bare W(110), reaction APTES → C9H22NO3Si* + H* (by C-H scission; APTES = (3-aminopropyl)triethoxysilane), 1.13 nm² cell
functional: RPBE//r2SCAN+rVV10
remark: not checked against measurements
ΔE_rxn (separated reactants → adsorbed products, surface annealed): -0.29 eV

the reaction SiH2OCH3* → CH3O* + SiH2* on Si-terminated TaSi2(10-12)
functional: optB88-vdW//rev-vdW-DF2
remark: not checked against measurements; the surface itself rearranges
ΔE_r (each adsorbed species calculated separately): -0.08 eV

clean copper (111) surface, reaction Hf(NMe2)4 → C8H23HfN4* + H* (by C-H scission; Hf(NMe2)4 = tetrakis(dimethylamido)hafnium) at a full inhibitor layer of CF3COOH (bound by CF3COOH → C2O2F3* + ½ H2; 6.1 per nm²), simulation cell cross-section 1.48 nm²
functional: optB88-vdW//r2SCAN+rVV10
remark: not checked against measurements; a product has no bond to the surface, and might desorb; a surface atom is drawn up, over an unknown barrier; the inhibitors move aside, over an unknown barrier
ΔE_rxn (separated reactants → adsorbed products): -0.38 eV

clean monoclinic ZrO2(001) surface, etch step HF(g) → F (on 1 Zr) + H (on 1 O) (HF splitting its H-F bond, starting over Zr and O), supercell cross-section 1.07 nm²
functional: RPBE//r2SCAN+rVV10
remark: not checked against measurements; the surface is metastable, as it has a lower form
product energy relative to the separated reactants: -2.25 eV

reaction Ru(tmm)(CO)3* → Ru(tmm)(CO)2* + CO* on Ru/Si-terminated CsCl-type RuSi(110), tmm: trimethylenemethane
functional: RPBE//rev-vdW-DF2
remark: this method puts whole depositions too far uphill
ΔE_r (each adsorbed species calculated separately): -1.36 eV

dissociation of adsorbed CH3N(CH3)CH2CH2NCH3 into adsorbed CH3N(CH3)CH2CH2NCH2 and H on the Ni/Si-terminated NiSi(111) surface
functional: RPBE//rev-vdW-DF2
remark: not checked against measurements
ΔE_r (each adsorbed species calculated separately): -0.05 eV

otherwise H-terminated 4H-SiC(000-1) with bilayer steps, reaction SiHCl(g) → SiHCl* (addition to dangling bonds; the Si atom bridges the two sites) at an atom of a step's edge and a top atom bonded to it (bare Si and bare C), periodic surface cell, 2.62 nm²
functional: RPBE//r2SCAN+rVV10
remark: not checked against measurements; other bonds change too
reaction energy from separated reactants to product: -2.15 eV

reaction Sc(acac)2* + H* → Sc(acac)* + Hacac* on Al/Sc-terminated Al3Sc(111), Hacac: acetylacetone (enol), acac: acetylacetonate
functional: RPBE//rev-vdW-DF2
remark: this method puts whole depositions too far uphill
ΔE_r (each adsorbed species calculated separately): 0.90 eV